When the (010) surface of Ag2Te3 (space group Immm) (8.7 Å film) is calculated with r²SCAN, the surface energy per unit area is 0.4 J m-2.
We ran MACE-MPA-0 (machine-learned potential) on the rock salt plutonium monotelluride (110) surface (film 4.3 angstroms in thickness) and found that its surface energy per unit area is 0.7 J m-2.
We ran r2SCAN+SOC on the TlAcSe2 (11-20) surface (space group No. 166) (film 9.0 angstroms in thickness) (remark: doubtful: it includes the strain energy of another functional's geometry) and found that its surface energy per unit area is 0.6 J m-2.
We ran PET-OMAD-S (machine-learned potential) on the Pt3Rh5 (110) surface (space group No. 123) (film 7.7 angstroms in thickness) and found that its surface energy per unit area is 2.5 J m-2.
When the BiTiHf (001) surface (space group No. 62) (film 9.1 angstroms in thickness) is calculated with HSE (remark: doubtful: it includes the strain energy of another functional's geometry), the surface energy per unit area is 1.3 J m-2.
We ran SevenNet-l3i5 (machine-learned potential) on the ZnPdHo2 (110) surface (space group No. 123) (film 5.0 angstroms in thickness) and found that its surface energy per unit area is 0.6 J m-2.
We ran HSE on the Co2RhNb2 (100) surface (space group No. 127) (film 13.5 angstroms in thickness) (remark: doubtful: it includes the strain energy of another functional's geometry) and found that its surface energy per unit area is 2.9 J m-2.
We ran AM05 on the BiSr4Te2Br (100) surface (space group No. 139) (film 6.6 angstroms in thickness) (remark: doubtful: it includes the strain energy of another functional's geometry) and found that its surface energy per unit area is 0.3 J m-2.
When the (010) surface of orthorhombic TlO4Cl (space group Pnma) (8.6 Å film) is calculated with r²SCAN, the surface energy per unit area is 0.2 J m-2.
When the Zn2Pt2Ti (001) surface (space group No. 12) (film 4.4 angstroms in thickness) is calculated with GGA-PBEsol, the surface energy per unit area is 1.6 J m-2.
When the AlGaBAs3 (010) surface (space group No. 44) (film 11.3 angstroms in thickness) is calculated with HSE, the surface energy per unit area is 0.7 J m-2.
We ran r2SCAN+SOC on the InRh3 (100) surface (space group No. 139) (film 5.9 angstroms in thickness) and found that its surface energy per unit area is 2.0 J m-2.